First-principles data

formula & space group & method & magnetic moment per atom [μB/atom] \\
\hline
PdSeS & P212121 & HSE06+D3 & 0.0 \\